InSbSe (Pnma, No. 62) by a learned potential, on slabs that it relaxed and DFT didn't => weighted surface energy ⟨γ⟩ from the Wulff construction (slabs optimised with an ML potential, not with DFT) 0.62 J/m², percentage area of the dominant form in the equilibrium habit, from slabs optimised with a machine-learned interatomic potential and not DFT 23 %, flatness of the Wulff polyhedron based on surface slabs relaxed only with a machine-learned force field 1.42, elongation of the Wulff construction from slabs optimized with a machine learning interatomic potential but not with DFT 1.04, equilibrium morphology sphericity (slabs optimised by ML potential, not by DFT) 0.927
Sn$_3$Ti$_2$ (Cmce, No. 64) by a learned potential, on slabs that it relaxed and DFT didn't => weighted surface energy ⟨γ⟩ from the Wulff construction (slabs optimised with an ML potential, not with DFT) 1.34 J/m², percentage area of the dominant form in the equilibrium habit, from slabs optimised with a machine-learned interatomic potential and not DFT 22 %, flatness of the Wulff polyhedron based on surface slabs relaxed only with a machine-learned force field 1.154, elongation of the Wulff construction from slabs optimized with a machine learning interatomic potential but not with DFT 1.01, equilibrium morphology sphericity (slabs optimised by ML potential, not by DFT) 0.96
La2Mn3FeSi4 (P-4m2) by a learned potential, on slabs that it relaxed and DFT didn't => weighted surface energy ⟨γ⟩ from the Wulff construction (slabs optimised with an ML potential, not with DFT) 1.647 J/m², percentage area of the dominant form in the equilibrium habit, from slabs optimised with a machine-learned interatomic potential and not DFT 47 %, flatness of the Wulff polyhedron based on surface slabs relaxed only with a machine-learned force field 1.21, elongation of the Wulff construction from slabs optimized with a machine learning interatomic potential but not with DFT 1, equilibrium morphology sphericity (slabs optimised by ML potential, not by DFT) 0.95
orthorhombic BaSi$_2$ by a learned potential, on slabs that it relaxed and DFT didn't => weighted surface energy ⟨γ⟩ from the Wulff construction (slabs optimised with an ML potential, not with DFT) 0.64 J/m², percentage area of the dominant form in the equilibrium habit, from slabs optimised with a machine-learned interatomic potential and not DFT 21 %, flatness of the Wulff polyhedron based on surface slabs relaxed only with a machine-learned force field 1.04, elongation of the Wulff construction from slabs optimized with a machine learning interatomic potential but not with DFT 1.015, equilibrium morphology sphericity (slabs optimised by ML potential, not by DFT) 0.96
Sr2BeO3 (Cmce) by a learned potential, on slabs that it relaxed and DFT didn't => weighted surface energy ⟨γ⟩ from the Wulff construction (slabs optimised with an ML potential, not with DFT) 0.93 J/m², percentage area of the dominant form in the equilibrium habit, from slabs optimised with a machine-learned interatomic potential and not DFT 37 %, flatness of the Wulff polyhedron based on surface slabs relaxed only with a machine-learned force field 1.271, elongation of the Wulff construction from slabs optimized with a machine learning interatomic potential but not with DFT 1.01, equilibrium morphology sphericity (slabs optimised by ML potential, not by DFT) 0.89
Ge$_4$Sc$_5$ (Pnma, No. 62) by a learned potential, on slabs that it relaxed and DFT didn't => weighted surface energy ⟨γ⟩ from the Wulff construction (slabs optimised with an ML potential, not with DFT) 1.50 J/m², percentage area of the dominant form in the equilibrium habit, from slabs optimised with a machine-learned interatomic potential and not DFT 21 %, flatness of the Wulff polyhedron based on surface slabs relaxed only with a machine-learned force field 1.042, elongation of the Wulff construction from slabs optimized with a machine learning interatomic potential but not with DFT 1.01, equilibrium morphology sphericity (slabs optimised by ML potential, not by DFT) 0.97
Zr4InC2 (Cmcm) by a learned potential, on slabs that it relaxed and DFT didn't => weighted surface energy ⟨γ⟩ from the Wulff construction (slabs optimised with an ML potential, not with DFT) 2.08 J/m², percentage area of the dominant form in the equilibrium habit, from slabs optimised with a machine-learned interatomic potential and not DFT 33 %, flatness of the Wulff polyhedron based on surface slabs relaxed only with a machine-learned force field 1.017, elongation of the Wulff construction from slabs optimized with a machine learning interatomic potential but not with DFT 1.03, equilibrium morphology sphericity (slabs optimised by ML potential, not by DFT) 0.93